compound & symmetry & case & method & result \\
\hline
V2Cr3 & I4/mmm & +1% biaxial strain in the (110) plane, other dimensions held & r2SCAN+rVV10 & density of states within about 0.2 eV of the Fermi level 0.659 states/eV per atom; energy relative to the unstrained cell 4.047 meV/atom; mean in-plane stress, positive in tension 5.210 GPa \\
TaZnSi2 & P4/mmm & - & WC & density of states within about 0.2 eV of the Fermi level 0.646 states/eV per atom \\
ScNbC2 & R-3m & on the lattice of TiNbC2 & GGA-PBEsol & density of states within about 0.2 eV of the Fermi level 0.151 states/eV per atom; mean Fermi velocity 5.319 10⁵ m/s; Drude plasma energy (mean over directions) 3.424 eV; Drude plasma energy (in the basal plane) 3.361 eV; Drude plasma energy (along c) 3.546 eV; resistivity times mean free path, ρλ (mean over directions) 25.51 10⁻¹⁶ Ω m² \\
Ag4SrBaGe2Si2 & Amm2 & - & r²SCAN & density of states within about 0.2 eV of the Fermi level 0.323 states/eV per atom \\
GaSc3O & Pm-3m & on the lattice of Sc3FeO & BEEF-vdW & density of states within about 0.2 eV of the Fermi level 0.645 states/eV per atom \\
InNiRhCd & F-43m & - & HSE & density of states within about 0.2 eV of the Fermi level 0.460 states/eV per atom; mean Fermi velocity 5.761 10⁵ m/s \\
Sc3P2Se & Immm & - & AM05 & density of states within about 0.2 eV of the Fermi level 0.286 states/eV per atom \\
NiSn & P63/mmc & +0.75% uniaxial strain along [0001] & LDA (VWN) & density of states within about 0.2 eV of the Fermi level 0.535 states/eV per atom; mean Fermi velocity 6.879 10⁵ m/s \\